## 4H-SiC, point defect Mo_C, lattice site of multiplicity 2 and Wyckoff letter b, bonded to 4 Si, bond lengths averaging 1.88 Å
DFT-r2SCAN results
distance from the Mo atom to its nearest neighbour, Si (charge 0): 2.19 Å
displacement of the Mo atom from the lattice site (charge 0): 1.10 Å
distance from the Mo atom to its nearest neighbour, Si (charge -1): 2.24 Å
displacement of the Mo atom from the lattice site (charge -1): 1.11 Å

## GeSi3 (space group P-4m2), Mo on Ge's site, an ordered alloy
DFT-HSE06 results
distance from the Mo atom to its nearest neighbour, Si (charge 0): 2.44 Å
displacement of the Mo atom from the lattice site (charge 0): 0.06 Å
distance from the Mo atom to its nearest neighbour, Si (charge -1): 2.40 Å
displacement of the Mo atom from the lattice site (charge -1): 0.03 Å